Calculated properties

## Ca₂AgCuS₂F₂ (space group P4̄m2), at the lattice parameters of Sr₂AgCuS₂F₂
DFT-r2SCAN results
calculated minimum direct band gap: 1.347 eV

## WInO₄ (space group P3̄m1), -3% (101̄0) biaxial strain
r2SCANh results
calculated minimum direct band gap: 4.698 eV

## CsMg3ZnSbAs2 (space group Pmm2)
DFT-HSE06 results
calculated minimum direct band gap: 1.354 eV
orientationally averaged effective hole mass (harmonic average): 0.355 m_0

## Ge2H4O2SSe (space group Pc), at 1 GPa
GAM results
calculated minimum direct band gap: 2.780 eV